Computed values

With DFT (r2SCAN), we obtain for Mg4Ag2Au in R-3m an ε_1 at 633 nm of -17 and an imaginary part of the dielectric function at 633 nm of 16.
Calculations on tetragonal MgAg6In in P4/mmm with DFT (r2SCAN) yield an ε_1 at 633 nm of -12 and an imaginary part of the dielectric function at 633 nm of 7.6.
With DFT (r2SCAN), we obtain for orthorhombic Ni2Pt in Immm an ε_1 at 633 nm of -17 and an imaginary part of the dielectric function at 633 nm of 25.
Calculations on hexagonal InTaSe2 in P-6m2 with DFT (r2SCAN) yield an ε_1 at 633 nm of 7.0 and an imaginary part of the dielectric function at 633 nm of 6.9.
Calculations on tetragonal Y2Pt9Bi in P4/mmm with DFT (r2SCAN) yield an ε_1 at 633 nm of 10 and an imaginary part of the dielectric function at 633 nm of 26.
Calculations on tetragonal Rh4Pd5Ge4 in I4/m with DFT (r2SCAN) yield an ε_1 at 633 nm of -0.99 and an imaginary part of the dielectric function at 633 nm of 19.
Calculations on monoclinic V3Mo7 in C2/m with DFT (r2SCAN) yield an ε_1 at 633 nm of -1.1 and an imaginary part of the dielectric function at 633 nm of 28.
Calculations on ZrCu9In2 in R-3m with DFT (r2SCAN) yield an ε_1 at 633 nm of -12 and an imaginary part of the dielectric function at 633 nm of 20.
With DFT (r2SCAN), we obtain for orthorhombic Mg5Zn2In4 in Pbam an ε_1 at 633 nm of -31 and an imaginary part of the dielectric function at 633 nm of 18.
Calculations on InGa5Sn in P4/mmm with DFT (r2SCAN) yield an ε_1 at 633 nm of -47 and an imaginary part of the dielectric function at 633 nm of 25.
With DFT (r2SCAN), we obtain for Ti6Ni2N in C2/m an ε_1 at 633 nm of -3.1 and an imaginary part of the dielectric function at 633 nm of 22.
Calculations on Nb2Mo2C3 in C2/m with DFT (r2SCAN) yield an ε_1 at 633 nm of 3.9 and an imaginary part of the dielectric function at 633 nm of 27.
With DFT (r2SCAN), we obtain for tetragonal CaLa2Pd2 in P4/mbm an ε_1 at 633 nm of -2.4 and an imaginary part of the dielectric function at 633 nm of 15.
Calculations on orthorhombic NbAuZnGa in Pmmm with DFT (r2SCAN) yield an ε_1 at 633 nm of 6.1 and an imaginary part of the dielectric function at 633 nm of 15.
With DFT (r2SCAN), we obtain for hexagonal In5Sb in P-62m an ε_1 at 633 nm of -42 and an imaginary part of the dielectric function at 633 nm of 21.
Calculations on NiHg in Pm-3m with DFT (r2SCAN) yield an ε_1 at 633 nm of -1.7 and an imaginary part of the dielectric function at 633 nm of 9.4.